Computed values

## interstitial C near the interface of SiO2 on the polar faces of 4H-SiC (model 3), 1.9 Å into the 4H-SiC from interface 1, the Si face, (0001), of 4H-SiC against SiO2, bonded to 1 C + 2 Si at charge +2, bonded to 4 Si at charge -2
DFT-HSE06 results
remark: one site in one model; the defect moves or rebonds away from this site; its depth differs with its charge; this method missed its lab check; includes rebonding
E_opt(-2 → -1) above EV of 4H-SiC: 2.09 eV
relaxation energy after the vertical transition from charge -2 to -1: 0.89 eV
offset ΔQ of the potential energy minima in the configuration coordinate diagram, -1/-2: 2.8 amu^½ Å

## a C vacancy near the interface of Al2O3 on 4H-SiC(0001), 1.4 Å into the 4H-SiC from interface 1, the Si face, (0001), of 4H-SiC against Al2O3, at a site bonded to 4 Si
DFT-HSE06 results
remark: one site in one model; a metastable level; the defect moves or rebonds away from this site; not converged with the cell's size; this method missed its lab check; includes rebonding
E_opt(+3 → +2) above EV of 4H-SiC: 1.66 eV
relaxation energy after the vertical transition from charge +3 to +2: 1.46 eV
offset ΔQ of the potential energy minima in the configuration coordinate diagram, +3/+2: 4.4 amu^½ Å